First-principles data

HSE06 gives a tetragonal Pt3Ni5(110) slab (space group P4/mmm, No. 123) (5.6 Å thick) (remark: doubtful: it includes the strain energy of another functional's geometry) a γ_surf of 1.69 J/m2. r2SCAN+SOC predicts that an orthorhombic Si2CSn(100) slab (space group Fmm2, No. 42) (9.2 Å thick) (remark: doubtful: it includes the strain energy of another functional's geometry) has a γ_surf of 1.05 J/m2. MACE-MPA-0 (machine-learned potential) predicts that a cubic MoMn2Ga(110) slab (space group Fm-3m, No. 225) (8.2 Å thick) has a γ_surf of 2.07 J/m2. HSE12s predicts that the (11-20) surface of RhPt3 (space group R-3m) (8.2 Å film) (remark: doubtful: it includes the strain energy of another functional's geometry) has a γ_surf of 2.16 J/m2. PET-OMat-S (machine-learned potential) predicts that the (100) surface of Pt2ZnGa2 (space group P4/mbm) (10.4 Å film) has a γ_surf of 1.24 J/m2. HSE06 gives a trigonal AsTe2(11-20) slab (space group P-3m1, No. 164) (14.5 Å thick) (remark: doubtful: it includes the strain energy of another functional's geometry) a γ_surf of 0.19 J/m2. r2SCAN predicts that a hexagonal MgLaAg2(10-10) slab (space group P6_3/mmc, No. 194) (8.3 Å thick) has a γ_surf of 1.09 J/m2. r2SCAN gives a tetragonal RbGdTe4(100) slab (space group P4/nbm, No. 125) (6.8 Å thick) (remark: doubtful: it includes the strain energy of another functional's geometry) a γ_surf of 0.34 J/m2. BEEF-vdW gives the (001) surface of HfAs (space group Cmcm) (4.4 Å film) a γ_surf of 1.30 J/m2. PET-OMAD-S (machine-learned potential) gives a tetragonal Ba3Mg4La(110) slab (space group P4/mmm, No. 123) (14.6 Å thick) a γ_surf of 0.37 J/m2. LDA predicts that the (11-20) surface plane of trigonal thallium hexafluorogermanate (Tl2GeF6) (space group P-3m1, No. 164) (5.8 Å thick) (remark: doubtful: it includes the strain energy of another functional's geometry) has a γ_surf of 0.36 J/m2. PBEsol predicts that a rhombohedral SrCa2Zn2Si2(11-20) slab (space group R-3m, No. 166) (8.3 Å thick) has a γ_surf of 0.97 J/m2. PBEsol gives the (11-20) surface plane of rhombohedral silver indium diselenide (AgInSe2) (space group R3m, No. 160) (6.5 Å thick) a γ_surf of 0.29 J/m2. MACE-MPA-0 (machine-learned potential) gives a trigonal NaGeBiTe3(11-20) slab (space group P3m1, No. 156) (4.3 Å thick) a γ_surf of 0.18 J/m2. r2SCAN predicts that a L12 NbRh3(111) slab (8.9 Å thick) has a γ_surf of 2.51 J/m2. r2SCAN+D3(BJ)-ATM predicts that a hexagonal Ag3ZnIn3(0001) slab (space group P6_3/mmc, No. 194) (8.9 Å thick) has a γ_surf of 0.90 J/m2. TM gives the (010) surface of Sn6AsTe3S2 (space group C2/m) (19.1 Å film) (remark: doubtful: it includes the strain energy of another functional's geometry) a γ_surf of 0.33 J/m2. LDA gives a trigonal BaMg2FeH8(10-10) slab (space group P-3m1, No. 164) (3.9 Å thick) a γ_surf of 0.63 J/m2. optB86b-vdW predicts that the (110) surface of MgRuNiAl (space group F-43m) (16.8 Å film) (remark: doubtful: it includes the strain energy of another functional's geometry) has a γ_surf of 2.07 J/m2. PBEsol predicts that an orthorhombic Fe2Co(001) slab (space group Fmmm, No. 69) (17.8 Å thick) has a γ_surf of 2.83 J/m2. HSE06 predicts that a rhombohedral Sr2CuSi(11-20) slab (space group R3m, No. 160) (8.3 Å thick) (remark: doubtful: it includes the strain energy of another functional's geometry) has a γ_surf of 0.66 J/m2. r2SCAN predicts that a tetragonal NbNiSi2(100) slab (space group P4/nmm, No. 129) (7.1 Å thick) has a γ_surf of 2.41 J/m2. LDA predicts that the (111) surface of Ir3Rh (space group Pm-3m) (8.8 Å film) (remark: doubtful: it includes the strain energy of another functional's geometry) has a γ_surf of 3.09 J/m2. PBEsol predicts that the (0001) surface of Sc4IrNi2 (space group R-3m) (21.5 Å film) has a γ_surf of 1.07 J/m2. AM05 gives a hexagonal AgIn3(11-20) slab (space group P-6m2, No. 187) (6.5 Å thick) (remark: doubtful: it includes the strain energy of another functional's geometry) a γ_surf of 0.50 J/m2. PBEsol predicts that a monoclinic Sc4GeTe4(110) slab (space group C2/m, No. 12) (11.3 Å thick) has a γ_surf of 1.10 J/m2. r2SCAN predicts that the (110) surface of RhNi4 (space group I4/mmm) (3.6 Å film) has a γ_surf of 2.42 J/m2. HSE06 predicts that the (11-20) surface of Ir2CoPt (space group R3m) (6.7 Å film) (remark: doubtful: it includes the strain energy of another functional's geometry) has a γ_surf of 2.54 J/m2. r2SCAN gives the (10-10) surface of CoAuCuSn3 (space group P-3m1) (7.0 Å film) a γ_surf of 0.96 J/m2. BLYP gives the (110) surface of RhZn (space group Pm-3m) (6.3 Å film) (remark: doubtful: it includes the strain energy of another functional's geometry) a γ_surf of 1.31 J/m2. HSE06 gives a trigonal Pt2Ni3Sn4(11-20) slab (space group P3m1, No. 156) (4.2 Å thick) (remark: doubtful: it includes the strain energy of another functional's geometry) a γ_surf of 1.18 J/m2. r2SCAN gives a tetragonal Pd2CuAl3(101) slab (space group P4/mmm, No. 123) (8.6 Å thick) a γ_surf of 1.81 J/m2.